Calculated properties

Crystal  Symmetry  Case  Method  Remark  Result
NbSn  I4/mmm  -  PBEsol  -  density of states within about 0.2 eV of the Fermi level 0.744 states/eV per atom; mean Fermi velocity 3.628 10⁵ m/s
Fe4CoNi3  P4mm  (100) plane strained biaxially by +3%  PBEsol  doubtful  density of states within about 0.2 eV of the Fermi level 1.019 states/eV per atom; spin polarisation near the Fermi level -51.08 %; largest spin moment on one atom 2.561 μB; energy relative to the unstrained cell 23.49 meV/atom
MgZr4N5  Immm  -  LDA (VWN)  -  density of states within about 0.2 eV of the Fermi level 0.251 states/eV per atom
3R-CaSi2  R-3m  -  LDA  -  density of states within about 0.2 eV of the Fermi level 0.282 states/eV per atom; mean Fermi velocity 4.149 10⁵ m/s; shear modulus (Hill average) 50.67 GPa; Young's modulus (Hill average) 121.9 GPa; elastic constant C11 138.5 GPa; elastic constant C12 42.70 GPa
Co2PtCu2Al3  Pmm2  -  PBEsol  -  density of states within about 0.2 eV of the Fermi level 0.472 states/eV per atom
TiCuGa2  Cmcm  lattice parameters set to ScCuGa2 values  BEEF-vdW  -  density of states within about 0.2 eV of the Fermi level 0.732 states/eV per atom
LaNiO3  Imma  -  LAK  -  density of states within about 0.2 eV of the Fermi level 0.285 states/eV per atom
AlB2-type TaB2  -  biaxially strained by +3% in the (10-10) plane, cell otherwise fixed  PBEsol  -  density of states within about 0.2 eV of the Fermi level 0.366 states/eV per atom; mean Fermi velocity 8.172 10⁵ m/s; energy relative to the unstrained cell 35.60 meV/atom; mean in-plane stress, positive in tension 19.66 GPa
Hg3GeS2Se2  Cmmm  lattice parameters set to Pb3GeS2Se2 values  r2SCAN  -  density of states within about 0.2 eV of the Fermi level 0.335 states/eV per atom
TaTiW4  C2/m  uniaxial [010] strain of +0.8%  r2SCAN  -  density of states within about 0.2 eV of the Fermi level 0.680 states/eV per atom; energy relative to the unstrained cell 1.041 meV/atom; uniaxial stress, positive in tension 2.450 GPa
NbV2Ge6  C222  (010) plane strained biaxially by -0.75%  r2SCAN  -  density of states within about 0.2 eV of the Fermi level 0.509 states/eV per atom; energy relative to the unstrained cell 2.128 meV/atom; mean in-plane stress, positive in tension -2.857 GPa
ZrIr7  Fm-3m  -  M11-L  -  density of states within about 0.2 eV of the Fermi level 0.578 states/eV per atom